Computed values

| Compound | Symmetry | System | Functional | Remark | Result |
|---|---|---|---|---|---|
| clean InAs(110) slab | - | band of the antisymmetric Mo-O stretch of O bonded to In and Mo (one mode per cell) at the reacting site after the step MoO2Cl2 → MoO2Cl* + Cl*, 1.6 nm² cell | rev-vdW-DF2 | the product may have lower forms | harmonic vibrational wavenumber ν̃ 843 cm-1 |
| molybdenite (MoS₂) | P6₃/mmc | oxygen–chlorine defect pair (O_{S}–Cl_{S}), 2H polytype, at the measured lattice, charge 0, Cs symmetry, local vibrational mode: the 2nd highest of 3 | GGA-PBEsol | - | ω_harm 500 cm-1 |
| α-cristobalite SiO₂(101) with a single-silanol density of 4.9 nm⁻² | - | band of the Si-O stretch of OH bonded to Si (mixed with the bend of OH bonded to Si; motion of the slab's own bonds; one mode per cell) at the reacting site after the step O-HfCl3* + H → O-HfCl2* + HCl (earlier: HfCl4 binds at O-H and loses Cl as HCl), 1.6 nm² cell | GGA-PBEsol | such values missed their lab check in r2SCAN+rVV10; the product may have lower forms; less sure, as it couples to atoms that were held | harmonic vibrational wavenumber ν̃ 859 cm-1 |
| C | Fd3̄m | silicon–nitrogen defect pair (Si_{C}–N_{C}), charge -1, Cs symmetry, local vibrational mode: the highest of 2 | RPBE at r2SCAN's lattice | - | ω_harm 1441 cm-1 |